DFT results

We ran PBE0-D3(BJ)//ωB97X-D3(BJ) on dissociative electron attachment to gas-phase TaH₃ yielding TaH₂⁻ + H (remark: not checked against measurements; a ground state's spin is unsure) and found that its thermochemical onset at 0 K is 2.26 eV.

We ran ωB97M-V//ωB97X-D3(BJ) on the gas-phase ion-pair formation e⁻ + SiHEt3 → SiEt3⁺ + H⁻ + e⁻ (remark: not checked against measurements) and found that its thermochemical onset at 0 K is 9.13 eV.

We ran B2GP-PLYP-D3(BJ)//ωB97X-D3(BJ) on ion-pair production in the gas phase (e + NSi₂H₆ → SiH₃NSiH₂⁺ + H⁻ + e) (parent molecule: disilylaminyl radical) (remark: not checked against measurements) and found that its thermochemical onset at 0 K is 9.96 eV.

When the gas-phase dissociative electron attachment e⁻ + SiHEt2 → SiEt2⁻ + H is calculated with B2GP-PLYP-D3(BJ)//ωB97X-D3(BJ) (remark: not checked against measurements), the thermochemical onset at 0 K is 2.29 eV.

We ran B2GP-PLYP-D3(BJ)//ωB97X-D3(BJ) on electron-impact dissociative attachment of TaHF₃ gas forming TaF₃ and H⁻ (remark: not checked against measurements) and found that its thermochemical onset at 0 K is 2.01 eV.

When the gas-phase electron–InCl₂(OSiH₃) collision process yielding the InCl(OSiH₃)⁺ fragment ion, a neutral Cl atom and 2 free electrons is calculated with ωB97M-V//ωB97X-D3(BJ) (remark: not checked against measurements), the thermochemical onset at 0 K is 11.60 eV.

We ran PBE0-D3(BJ)//ωB97X-D3(BJ) on the gas-phase electron–FeI₃ collision process yielding the FeI₂⁺ fragment ion, a neutral I atom and 2 free electrons (remark: not checked against measurements; includes a large, rough spin-orbit shift; a ground state's spin is unsure) and found that its thermochemical onset at 0 K is 10.48 eV.

When the electron-impact fragmentation of SO(OH) gas into the positive ion SO⁺ and the negative ion OH⁻ is calculated with ωB97M-V//ωB97X-D3(BJ) (remark: not checked against measurements), the thermochemical onset at 0 K is 11.51 eV.